When iron thiogallate in #164 is calculated with r2SCAN+rVV10 (remark: without scattering by spins), the lattice thermal conductivity along a at 300 K by the Boltzmann equation in r2SCAN is 11.23 W/(m K), the lattice thermal conductivity along b at 300 K by the Boltzmann equation in r2SCAN is 11.23 W/(m K), the lattice thermal conductivity along c at 300 K by the Boltzmann equation in r2SCAN is 1.93 W/(m K), the mean lattice thermal conductivity with one isotope of each element at 300 K by the Boltzmann equation in r2SCAN is 8.23 W/(m K) and the lattice thermal conductivity in r2SCAN with dispersion forces at 300 K in the best direction is 11.2 W/(m K). When the (102) face of CdSiN2 in #122 is calculated with DFT (r2SCAN), the surface energy is 2.04 J/m2. When ordered Hg0.25Zn0.75Te in #31 is calculated with Boltzmann equation in r2SCAN, the share of the lattice thermal conductivity that is tunnelling between modes at 300 K by the Boltzmann equation in r2SCAN is 4.00 %, the ratio of the best direction's lattice thermal conductivity to the worst's at 300 K by the Boltzmann equation in r2SCAN is 1.39, the lattice thermal conductivity in r2SCAN at 300 K in the worst direction is 2.13 W/(m K), the mean width of the phonons, as a share of their frequency, at 300 K by the Boltzmann equation in r2SCAN is 1.60 % and the mean lattice thermal conductivity at 300 K by the Boltzmann equation in r2SCAN is 2.54 W/(m K). When CoTe in P63/mmc is calculated with DFT (r2SCAN), the net moment is 0.00 μB/atom.